MgZrRh in #129 / GGA-PBEsol / density of states within about 0.2 eV of the Fermi level 0.546 states/eV per atom / shear modulus (Hill average) 55.16 GPa / Young's modulus (Hill average) 137.2 GPa / elastic constant C11 179.2 GPa / elastic constant C12 80.16 GPa / elastic constant C13 58.04 GPa
CaZn₃Ga in #107, keeping the SrZn₃Ga lattice / GGA-PBEsol / density of states within about 0.2 eV of the Fermi level 0.409 states/eV per atom / Drude plasma energy (mean over directions) 6.268 eV / Drude plasma energy (in the basal plane) 6.036 eV / Drude plasma energy (along c) 6.707 eV / resistivity times mean free path, ρλ (mean over directions) 11.03 10⁻¹⁶ Ω m² / resistivity times mean free path, ρλ (in the basal plane) 11.04 10⁻¹⁶ Ω m²
Co₃In₂B₂ in #65 / OFR2 / density of states within about 0.2 eV of the Fermi level 0.593 states/eV per atom / spin polarisation near the Fermi level -13.46 % / largest spin moment on one atom 0.300 μB
RuCoNiAl₃ in #99 / r²SCAN / density of states within about 0.2 eV of the Fermi level 0.346 states/eV per atom / Drude plasma energy (mean over directions) 4.138 eV / Drude plasma energy (in the basal plane) 4.421 eV / resistivity times mean free path, ρλ (mean over directions) 15.94 10⁻¹⁶ Ω m² / resistivity times mean free path, ρλ (in the basal plane) 13.24 10⁻¹⁶ Ω m² / resistivity times mean free path, ρλ (along c) 26.86 10⁻¹⁶ Ω m²